crystal & space group & case & functional & result \\
\hline
cubic perovskite cesium cadmium fluoride & Pm-3m, cubic & +1.2% shear deformation between [001] and [110] & PBE+D4 & total energy per atom referenced to zero strain 0.187 meV/atom; τ 0.264 GPa \\
K3ClI2 & P-3m1 & - & LAK & m$_{e}$* 0.39 mₑ \\
Ta2W3CN4 & I4/mmm & - & PET-MAD-S 1.6 (machine-learned potential) & lowest q = 0 optical phonon frequency ν$_{opt}$ (minus sign if imaginary) -61.03 cm^-1 \\
MgZn$_{7}$O$_{8}$ & Pm & - & WC & hole effective mass (harmonic mean over directions) 0.549 mₑ \\